| crystal | space group | theory | result |
|---|---|---|---|
| InSbSe | #164 | r2SCAN+rVV10 | density 5.65 g cm⁻³; energy of cohesion 3.13 eV per atom; DOS at E_F 0.042 per eV per atom |
| La6IrIn2 | #189 | DFT (PBEsol) | net magnetization 0.00 Bohr magnetons per atom |
| KCu4P2 | P63/mmc | r2SCAN+rVV10 | average volume per atom 16.3 Å³ per atom |
| CaNi3Zn2 | #65 | DFT (r2SCAN) | ρ_el-ph (T = 300 K, lowest-resistivity direction) 10.85 μΩ-cm |
| AuScSe2 | #166 | r2SCAN+rVV10 | frequency of the softest optical mode at the Brillouin-zone center 56 1/cm; frequency of the highest optical mode at the Γ point (LO–TO splitting included) 319 1/cm |
| Zr2N | #136 | DFT (PBEsol) | ρ_el-ph (T = 300 K, lowest-resistivity direction) 14.17 μΩ-cm; electrical resistivity anisotropy ratio (max/min) 2.26; phonon-limited electrical resistivity at 77 K from the Ziman formula 2.27 μΩ-cm; phonon-limited TCR at room temperature 0.42 % per K; Drude scattering time τ at room temperature 13.3 fs; ħω_p (PBEsol) 4.04 eV |
| Li2PtAu | #44 | DFT (r2SCAN) | average volume per atom 14.5 Å³ per atom |
| RbCo2As2 | I4/mmm | DFT (PBEsol) | electrical resistivity at 300 K 23.0 μΩ-cm |
| Cs2Ga2As2O7 | #164 | r2SCAN+rVV10 | calculated bandgap 4.49 eV |
| tetragonal Na3SbS4 | - | G0W0@r2SCAN (with r2SCAN's spin-orbit coupling added) | calculated minimum direct band gap (G0W0+SOC) 3.86 eV; calculated G0W0+SOC direct–fundamental gap difference 0.00 eV |
| MgBeC | #194 | DFT (r2SCAN) | enthalpy of formation 0.03 eV per atom |
| Cs2ZrSnTe4 | #15 | r2SCAN+rVV10 | ε_s 15.4 |